Calculations on the 12 O atoms (those within 4 Å of the defect) at an O vacancy (charge +2; the missing O was bonded to 1 Ga and 2 Zn; nearest metals Ga at 2.3 Å, Zn at 2.9 Å, Ga at 2.9 Å, Zn at 2.9 Å and Ga at 3.3 Å) in amorphous Ga-Zn oxide (Ga:Zn = 5:1) with r2SCAN (remark: not checked against measurements; a learned potential made the glass; without the cell's charged background, about 0.2 eV higher per unit of positive charge) yield an initial-state ⟨EB(defect) − EB(no defect)⟩ for the O 1s level of the same atoms of 0.20 eV. Calculations on a Si atom (bonded to O and 3 C) of intact adsorbed SiMe3(OH) on clean (110)-oriented RuAl surface (adsorbed at a surface density of 1.00 × 10¹⁴ per cm²) with r2SCAN on r2SCAN+rVV10 geometries (remark: the hole is probably overscreened in this small cell) yield a Si Bader charge (core-hole state, incl. hole charge) of 2.21 e and a Bader electron gain ΔN of the adsorbate in response to core ionization (overestimates the transferred charge) of 0.36. With binary-encounter-Bethe (BEB) theory on Hartree-Fock orbitals with an ωB97M-V threshold, we obtain for gaseous CoF(NH2) (name: amidofluorocobalt) (remark: not checked against measurements; Hartree-Fock's electronic state may differ from DFT's) a maximum total electron ionization cross section σ_max of 6.36 Å² and an E(σ_max) for electron-impact ionization of 104 eV. With scalar-relativistic r2SCAN, we obtain for the Ni–Lu pair (neutral atoms, isolated) (pair potential normalized to the Coulomb repulsion of the bare nuclei, lowest electronic state obtained) (remark: not checked against measurements) a screening function at r = 0.7 Å of 0.0168, a screening function at r = 0.8 Å of 0.0106, a screening function at r = 0.9 Å of 0.00679, a screening function at r = 1 Å of 0.00442, a screening function at r = 1.1 Å of 0.00288 and a screening function at r = 1.2 Å of 0.00184. Calculations on a C atom (in C3CoNO4; bonded to O and Co; one of 3 alike) of reacted Co(CO)3(NO) (inserted into a surface Si-Si bond) on Si(100)-(2×1) with the dangling bond of every dimer atom saturated by one H (adsorbed at a surface density of 0.85 × 10¹⁴ per cm²) with r2SCAN on r2SCAN+rVV10 geometries (remark: other products may be lower) yield an initial-state Bader charge of C (no core hole) of 0.99 e and an initial-state C 1s CLS range over like atoms (max − min) of 0.19 eV. Calculations on the initial uptake of tricarbonyl(trimethylenemethane)ruthenium with no inhibitor on (2×1)-reconstructed Si(100) with each dimer atom capped by a single H compared with amorphous SiO2 bearing 4.1 OH/nm² (precursor partial pressure 10 Pa) with transition-state theory on r2SCAN+rVV10 (no better than guessing on published processes) (remark: this method missed its lab check on sticking probabilities; first steps on ideal surfaces, not a film's selectivity; one patch of a glass that a learned potential made; the limits are for a further step that takes 1 s or no time; the reference surface relaxed to a lower form; the slab has a lower form; this approach missed its lab check on selectivity; uptake on H-terminated Si is rough) yield a log10(uptake rate on H-terminated Si / uptake rate on SiO2) at 250 °C (lower bound) of -7.7, a log10(uptake rate on H-terminated Si / uptake rate on SiO2) at 350 °C (lower bound) of -6.6, an upper limit of the log10 uptake rate ratio, H-terminated Si vs. SiO2, at 250 °C of -6.2 and an upper limit of the log10 uptake rate ratio, H-terminated Si vs. SiO2, at 350 °C of -3.3. Calculations on gaseous V(SH)⁺ (quartet, cation of: (sulfanyl)vanadium) with ωB97X-D3(BJ) yield a V-S internuclear distance of 2.201 Å. With r2SCAN, we obtain for an O atom (bonded to 3 In at 2.05 to 2.11 Å) in InGaZnO4 (amorphous, low density, 5.53 g/cm³) (defect-free quenched configuration #3) (remark: such values missed their lab check; a learned potential made the glass) a ¹⁷O C_Q of 5.06 MHz and an electric-field-gradient (EFG) asymmetry η of 0.17. With rev-vdW-DF2//r2SCAN+rVV10, we obtain for the reaction O-H* + Si2Cl6 → O-Si(SiCl3)Cl2* + HCl (first ligand exchange; SiCl3 = trichlorosilyl) on hydroxyl-terminated α-Al2O3(0001), 15.3 bridging OH per nm² (1.37 nm² slab cell) (remark: not checked against measurements; other bonds change too) an E(separated products) − E(separated reactants) of -0.47 eV, a reaction energy from separated reactants to adsorbed products, before desorption of -1.12 eV and an energy of desorption of the gaseous product of 0.65 eV. Calculations on a Sn(Ga) center in GaN (+1 charge state, 1 × 10²⁰ defects per cm³, at 300 K within the relaxation time approximation, excluding scattering by free carriers) with PBEsol (partly with r2SCAN force constants) + T-matrix and Boltzmann transport (remark: the same calculation in r2SCAN missed its lab check on dopants that give free carriers; the defect's scattering is probably a little low) yield a frequency below which phonons contribute 50% of κL of 2.4 THz and a Λph at 50% cumulative κph of 490 nm. Calculations on polar orthorhombic (Pca21) HfO2 with Al on 6.25% of the cation sites and compensating vacancies on 1.56% of the O sites (clamped to the polar phase's (111) plane at -1% biaxial strain, in its own lowest orientation, one quasi-random Hf30Al2O63 cell) with HSE06 on r2SCAN+rVV10 geometries (remark: not checked against measurements) yield a calculated band gap (counting any defect levels) of 5.51 eV. With RPBE molecular dynamics, we obtain for one impact of a neutral 15 eV Ar atom on clean Mo(110) (normally incident on a substrate at 0 K, aimed 0.1 Å off the outermost molybdenum atom, along a line 0.10 Å from top-layer molybdenum and 1.47 Å from molybdenum 2.1 Å beneath the top) (remark: not checked against measurements; one trajectory, not a mean) a largest depth attained by Ar along the inward normal from the uppermost host atom (negative above it) of -1.55 Å and a greatest recoil energy of any of the slab's atoms of 8.45 eV. With rev-vdW-DF2, we obtain for CH4 adsorbed on Al/Ni-terminated NiAl(110) (remark: this method missed its lab check) a binding energy to the surface (negative if bound) of -0.11 eV. Calculations on the reaction MoF5* + Si* → MoF4* + SiF* on Si-terminated hexagonal MoSi2(10-11) with optB88-vdW//rev-vdW-DF2 (remark: this method puts whole depositions too far uphill; the surface itself rearranges) yield a ΔE_rxn (species adsorbed separately) of -0.64 eV. Calculations on an O atom (bonded to 3 Ga; 3.70 Å from the defect) at an O vacancy holding one H (charge -1; as H on metal; the missing O was bonded to 4 Ga; nearest metals Ga at 1.2 Å, Ga at 1.5 Å, Ga at 3.2 Å, Ga at 3.4 Å and Ga at 3.4 Å) in amorphous Ga2O3 with LAK on r2SCAN geometries (remark: such values missed their lab check; a learned potential made the glass; metals trap two of the electrons, and in HSE06 such forms are almost never as stable as charge +1) yield a ¹⁷O C_Q of 5.21 MHz. Calculations on Cu_Rh at the (110) APB in AlRh (Pm-3m, cubic) (fault vector 1/2[1-11], slid laterally off the ideal configuration) with r2SCAN yield a Bader charge of Cu at the site nearest the fault plane of -0.69 e, a distance between copper and its closest atom, for Cu on the site nearest the fault plane of 2.59 Å, a Q_Bader(Cu), far from the fault of -0.88 e, a distance between Cu and its closest neighboring atom, far from the fault of 2.569 Å and a relaxation volume at a bulk-like site far from the fault plane of -0.2 Å3.